DFT results

We ran PBEsol on a Ta atom occupying a Cu lattice site (Ta_Cu) in infinite-layer CuCaO2 (substituted fraction x = 1/8) and found that its substitution energy is -3.69 eV.
We ran PET-OMat-S (machine-learned potential) on Zn2AuY3 (space group P-3m1) and found that its lowest optical phonon at the zone centre (negative if imaginary) is 50.39 cm⁻¹.
When the neutral Se self-interstitial (Se_i) in Ga2RaSiSe6 (space group P1) (calculated in a cell of 30 atoms) is calculated with HSEsol, the computed widest gap near the Fermi level is 2.641 eV and the computed gap between filled and empty levels is 2.641 eV.
We ran PET-OMat-S (machine-learned potential) on InPt4Sc3(10-10) surface (space group R-3m) (film thickness 6.6 Å) and found that its surface energy is 1.19 J/m².
When the (100) surface of Ca4Mg (space group I4/m) (9.6 Å film) is calculated with PBEsol, the density of states within about 0.2 eV of the Fermi level is 1.204 states/eV per atom.
When a neutral Au-on-Ga antisite in AuAg4Ga (space group Amm2) (36-atom cell, from the pure elements) is calculated with PBEsol, the formation energy is -0.13 eV.
When TiZrSi(001) surface (space group I4/mmm) (film thickness 14.7 Å) is calculated with LDA, the density of states within about 0.2 eV of the Fermi level is 1.174 states/eV per atom.
We ran PBEsol on Cd3BeTe4(100) surface (space group I-42m) (film thickness 15.7 Å) and found that its computed band gap is 0.73 eV.
We ran r²SCAN on a neutral Mg antisite on the Al site (Mg_Al) in AlLuMgO4 (space group R3m) (relative to the pure elements, supercell of 28 atoms) and found that its formation energy is 3.10 eV.
When Pt3Hf2Mg2(10-11) surface (space group R-3m) (film thickness 11.7 Å) is calculated with HSE06, the density of states within about 0.2 eV of the Fermi level is 0.346 states/eV per atom.
We ran r²SCAN+SOC on the neutral Si self-interstitial (Si_i) in Ga4Ba3Si2 (space group C2/m) (calculated in a cell of 27 atoms) and found that its density of states within about 0.4 eV of the Fermi level is 0.384 states/eV per atom.
We ran HSE06 on Pt8Rh11CuRu20 (space group P3m1) and found that its density of states within about 0.4 eV of the Fermi level is 0.892 states/eV per atom.
We ran PBEsol on TiNa2TeO6 (space group R-3) and found that its mean electron effective mass is 0.60 electron masses.
When WZr4Ge3 (space group I4/mcm) is calculated with r²SCAN+rVV10, the density of states within about 0.4 eV of the Fermi level is 0.524 states/eV per atom.
We ran HSE06 on Pt5P2 (space group C2/c) and found that its density of states within about 0.4 eV of the Fermi level is 0.296 states/eV per atom.
When a 2D sheet of ThOPo (space group P4/nmm) (2 layers thick) is calculated with LDA, the ionization potential is 5.19 eV.
We ran PBEsol on Al5Rh4Ti (space group P4/mmm) and found that its elastic constant C33 is 234.9 GPa, its elastic constant C44 is 122.2 GPa, its Poisson's ratio (Hill average) is 0.270, its longitudinal speed of sound in a polycrystal is 6.572 km/s, its transverse speed of sound in a polycrystal is 3.688 km/s and its elastic Debye temperature is 510.8 K.
We ran PBEsol on Zr3Ag5 (space group P4/mmm) and found that its volume is 18.7 Å³ per atom.
We ran r²SCAN on a Co atom occupying a Cu lattice site (Co_Cu) in Cu2SrO3 (space group Cmmm) (with 25% cobalt) and found that its lattice constant c is 3.495 Å and its change in volume per atom is 0.609 %.
We ran r²SCAN+D3(BJ)-ATM on MgPt2Zn2Ga2 (space group R-3m) (remark: doubtful: it includes the strain energy of another functional's geometry) and found that its formation energy is -0.58 eV per atom.
We ran r²SCAN+rVV10 on a neutral vacancy on the Sb sublattice (V_Sb) (next to 2 Se and 4 Te) in a sheet of Sb4SeTe5 (calculated in a cell of 20 atoms) and found that its work function is 4.36 eV.
When In8La2Sr3Ba3 (space group I4/mmm) is calculated with r²SCAN, the density is 5.583 g/cm³, the mean distance to the nearest neighbour is 3.517 Å, the lattice constant a is 5.798 Å, the lattice constant c is 33.11 Å, the mean distance from Sr to its 8 nearest neighbours is 3.612 Å and the mean distance from Ba to its 8 nearest neighbours is 3.612 Å.
In the lab, C (Fd-3m) shows a refractive index of 2.42 (diamond, average index). We ran PBEsol on cubic diamond (C) and found that its onset of strong absorption (10 per μm) is 5.624 eV, its reflectance at 589 nm is 17.74 %, its refractive index at 589 nm is 2.456, its extinction coefficient at 589 nm is 0.000, its refractive index at 193 nm is 3.027 and its extinction coefficient at 193 nm is 0.332.
When MgCd2HgSe4 (space group Pmm2) is calculated with HSE06, the computed widest gap near the Fermi level is 1.401 eV and the computed gap between filled and empty levels is 1.401 eV.
We ran r²SCAN+rVV10 on a neutral H interstitial in Sr2FePbO6 (space group P21/c) (40-atom cell, from the pure elements) (remark: not the ground state; doubtful: it includes the strain energy of another functional's geometry) and found that its formation energy is -0.76 eV.
When the (100) surface of FeCoHfSi2 (space group I-4m2) (5.6 Å film) is calculated with HSE06, the computed band gap is 0.00 eV.
When SrCa3Zn8 (space group P3m1) is calculated with AM05, the density of states within about 0.4 eV of the Fermi level is 0.480 states/eV per atom.
When Cl substituting for S (site 3 of 6) in MgCd2Zn3S6 (space group P3m1) (1 in 24) is calculated with HSE06 (remark: doubtful: it includes the strain energy of another functional's geometry), the substitution energy is 1.19 eV.
When the (11-20) surface of Ge2HfTiO6 (space group R3m) (11.2 Å film) is calculated with TM (remark: doubtful: it includes the strain energy of another functional's geometry), the surface energy is 1.02 J/m².
We ran HSE06 on Ni3Pt4Fe2(100) surface (space group C2/m) (film thickness 7.8 Å) and found that its net magnetic moment is 1.29 μB per atom.
When PtIrBaS5O (space group P1) is calculated with HSE06, the computed band gap is 0.44 eV.
We ran HSE06 on GeSi8C (space group Cm) and found that its computed widest gap near the Fermi level is 0.290 eV and its computed gap between filled and empty levels is 0.290 eV.